Simulation summary

* Sc4Bi3Se in No. 166: r2SCAN mean ε2 of the transitions between bands from 800 to 2500 nm 18.4, mean absorption of a small sphere in water from 700 to 1350 nm 5.3 μm² per μm³, mean absorption of a small sphere in water from 400 to 700 nm 13.3 μm² per μm³
* Ni7GaAs2 in No. 139: r2SCAN mean ε2 of the transitions between bands from 800 to 2500 nm 47.2, mean absorption of a small sphere in water from 700 to 1350 nm 3.7 μm² per μm³, mean absorption of a small sphere in water from 400 to 700 nm 20.8 μm² per μm³